Pd$_2$Si (P$\bar{6}$2m) / DFT-PBEsol (remark: not checked against measurements; the crystal distorts easily, so it may depend on the cell; may depend on the cell's size) / Si Frenkel pair formation energy for well-separated defects: 2.56 eV